Computed values

## Pt<sub>9</sub>Sn<sub>2</sub>Bi (P4/mmm)
DFT (r2SCAN) results
mean Bader basin volume (Pt): 17.5 Å³
mean Bader basin volume (Sn): 13.6 Å³
mean Bader basin volume (Bi): 16.8 Å³

## K<sub>3</sub>V(O<sub>2</sub>)<sub>4</sub> (potassium tetraperoxovanadate) (I-42m)
DFT (r2SCAN) results
electron density of states mass: 5.1 m_e
effective density of conduction states at 300 K: 2.9e+20 per cm³
distance to the next conduction band: 1.95 eV
hole mass: 5.7 m_e
hole density of states mass: 8.6 m_e
effective density of valence states at 300 K: 6.3e+20 per cm³

## ZrRhGa<sub>2</sub> (Cmcm)
DFT (r2SCAN) results
field gradient Vzz (Ga): 4.38 ×10²¹ V/m²
field gradient's asymmetry (Ga): 0.24
quadrupole coupling size (Ga): 18.1 MHz
highest NQR line (Ga): 9.14 MHz

## Co<sub>8</sub>IrS<sub>8</sub> (Fm-3m)
DFT (r2SCAN) results
interband ε2 (3 eV): 11
interband ε2 (5 eV): 2.1

## Sc<sub>4</sub>PtGa<sub>3</sub> (Pmm2)
DFT (r2SCAN) results
formation energy: -0.84 eV/atom

## PrCuCd (P-62m)
DFT (r2SCAN) results
volume: 22.6 Å³/atom

## BaMg2Zn (Cmcm)
DFT (r2SCAN) results
width of hyperbolic range: 0.00 eV
mean interband ε2 from 800 to 2500 nm: 33

## Nb<sub>2</sub>Ga<sub>3</sub> (P4/m)
DFT (r2SCAN) results
field gradient Vzz (Nb): 5.39 ×10²¹ V/m²
field gradient's asymmetry (Nb): 0.65
quadrupole coupling size (Nb): 41.7 MHz
highest NQR line (Nb): 6.70 MHz